First-principles data

Q: What does r²SCAN give for a (10-10)-oriented TiGe2 surface in #180 (outermost layer a half-occupied layer of Ge, subsurface Ti and, on the other side, outermost layer a half-occupied layer of Ge, subsurface Ge)?
A: The mean surface energy is 1.41 J/m² and the mean tensile surface stress averaged over directions is 0.9 N/m.

Q: What does r²SCAN+rVV10 give for a (001)-oriented ZnHgTe2 surface in #115 (outermost layer a half-occupied layer of Hg, subsurface Te, from the bulk band edges)?
A: The electron affinity is 4.39 eV.

Q: What does r²SCAN+rVV10 with HSE06 band edges give for S on the Sb site in Sb2S3 in #2 (site 2i at 0.06 0.14 0.15, in the growth that favours it most) (remark: further charges may be stable)?
A: The formation energy with Fermi level in mid gap is 1.54 eV.

Task: estimate the r²SCAN+rVV10 result for a (10-11)-oriented Bi5TiLa3 surface in #193 (outermost layer Bi, subsurface La).
Answer: work function 4.04 eV

Q: What does r²SCAN+rVV10 with HSE06 band edges give for I on the Te site in MoTe2 in #187 (site 2h at 1/3 2/3 0.08, in the growth that favours it most)?
A: The formation energy with Fermi level in mid gap is 1.54 eV.

Q: What does HSE give for the Al-Cl pair (Al(Zr)–Cl(O)) in monoclinic ZrO2 in #14 (remark: the host may rearrange around Al_Zr–Cl_O(+4); shallow levels aren't counted)?
A: The highest stable charge is 4 e.

Task: estimate the r²SCAN with HSE06 band edges result for the H self-interstitial in KBH4 in #137.
Answer: unpaired electrons (charge +1) 0.00, unpaired electrons (charge 0) 1 and unpaired electrons (charge -1) 0.00

Task: estimate the r²SCAN result for a (100)-oriented Pt2Ni5 surface in #12 (outermost layer a half-occupied layer of Ni, subsurface Ni and Ni).
Answer: surface energy 2.41 J/m2

Task: estimate the HSE result for a (010)-oriented ZrBiAgS4 surface in #74 (outermost layer a half-occupied layer of Bi, subsurface S, from the bulk band edges).
Answer: ionization potential 5.30 eV

Task: estimate the HSE result for Tb on the Mg site in B1 MgSe (remark: further charges may be stable; 4f levels left out).
Answer: transition level above valence band (+1/0) 2.64 eV and transition level below conduction band (+1/0) 0.01 eV

Task: estimate the r²SCAN with HSE06 band edges result for Al on the Si site in ZnCu2SiSe2S2 in #5 (in the growth that favours it most).
Answer: formation energy with Fermi level at valence band top (charge 0) 1.07 eV and formation energy with Fermi level at valence band top (charge -1) 1.19 eV

Q: What does r²SCAN+rVV10 with HSE06 band edges give for Nd on the Na site in NaKTe in #62 (remark: further charges may be stable)?
A: The emission width at 300 K (hole capture at charge +1) is 0.36 eV.

Task: estimate the r²SCAN+rVV10 result for a (001)-oriented C4H12CaO10 surface in #2 (outermost layer a half-occupied layer of O, subsurface 2 H, from the bulk band edges).
Answer: ionization potential 7.22 eV

Task: estimate the r²SCAN result for the (010) surface of IrTe2 in C2/m (ending in IrTe2 over IrTe2).
Answer: tensile surface stress averaged over directions 0.2 N/m

Q: What does HSE give for Au hopping between interstitial positions in rutile TiO2 (triply positive) (remark: The test that the top is a first-order saddle didn't settle)?
A: The migration barrier (along [0 0 1]) is 0.93 eV.

Task: estimate the r²SCAN+rVV10 result for a randomly mixed alloy of In0.964La0.036P in #216.
Answer: volume 25.8 Å³/atom